Calculated properties

thermal ALD of Cu on Cu(111) from [Cu(iPr-amd)]2, then O2, doses: 10 Pa for 2 s then 100 Pa for 10 s, with 5 s purges, iPr-amd: N,N'-diisopropylacetamidinate by a mean-field microkinetic model on rev-vdW-DF2 (worse than guessing on published processes) (remark: this model missed its lab check; the growth of metal is probably false, as such processes give oxides; the precursor already loosens a ligand as it lands; the model has no sink for the precursor's carbon, so any that stays limits growth; saturation is unsure, as dense layers rebuild the surface; unlimited, CVD-like growth from an endless supply of gas, with solid C favoured) -> net Cu loading per cycle at T = 300 °C 2900 atoms/nm², net Cu loading per cycle at T = 400 °C 15000 atoms/nm²